Formula	Case	Theory	Share of the assigned vibration in the band [%]
hydroxylated α-cristobalite SiO2(101) (single silanols, 4.9 OH/nm²)	band of the torsion of OH bonded to Si (one mode per cell) at the reacting site before the step Hf-O-H* + GaMe3 → Hf-O-GaMe2* + CH4 (earlier: HfCl4 binds at O-H and loses Cl as HCl, then H2O replaces the grafted group's Cl with OH, releasing HCl (three times)), slab model with a cell area of 1.6 nm²	r2SCAN+rVV10	76